tetragonal F4 O5 Pb3 Ti2 (space group I4/mmm, No. 139)
functional: r2SCAN
directionally averaged hole effective mass (harmonic mean): 1.566 m_e

tetragonal Cs1 Mn1 O4 Rb2 (space group I-42m, No. 121), at 1.5 GPa
functional: PBEsol
highest spin moment of any atom: 1.388 Bohr magnetons